We ran r2SCAN on Sc5Ru4Ga in P4/mmm, tetragonal and found that its mean atomic volume is 16.8 Å3/atom.
When SrCu4BiP2 in P4/mmm is calculated with r2SCAN, the Bader partial charge averaged over Sr sites is 1.45 e, the Bader partial charge averaged over Cu sites is 0.12 e, the Bader partial charge averaged over Bi sites is -0.03 e and the Bader partial charge averaged over P sites is -0.95 e.
When W2MoSe2S4 in P-6m2, hexagonal is calculated with r2SCAN+rVV10 shifted to the HSE06 gap, the calculated excess of the optical onset over the energy gap is 0.61 eV, the direct absorption edge (α = 10 μm⁻¹) is 2.21 eV, the α_direct at λ = 589 nm is 2.2 per μm and the ideal solar cell efficiency for a 0.5 μm thick absorber with direct absorption only is 14.8 %.
We ran r2SCAN on ScPtZn2 in Fm-3m, cubic and found that its interband part of Im ε(ω) at a photon energy of 3 eV is 9.3 and its interband part of Im ε(ω) at a photon energy of 5 eV is 14.
We ran r2SCAN on SrYAu in P4/nmm, tetragonal and found that its total magnetic moment per atom is 0.14 Bohr magnetons per atom.
We ran r2SCAN shifted to the HSE06 gap on LiScMo2O8 in P-3m1, trigonal and found that its long-wavelength refractive index is 1.99, its ε∞ is 3.94, its refractive index at a wavelength of 589 nm is 2.04, its static electronic birefringence is 0.035, its birefringence at 589 nm is 0.034 and its Vd is 28.
When TlBiVBr6 in P-31c, trigonal is calculated with r2SCAN+U+rVV10, the total magnetic moment per atom is 0.00 Bohr magnetons per atom.
We ran r2SCAN shifted to the HSE06 gap with spin–orbit coupling on Bi2ScRhO6 in P21/c, monoclinic and found that its long-wavelength refractive index is 2.59, its ε∞ is 6.73, its refractive index at a wavelength of 589 nm is 2.76, its static electronic birefringence is 0.045, its birefringence at 589 nm is 0.068 and its Vd is 11.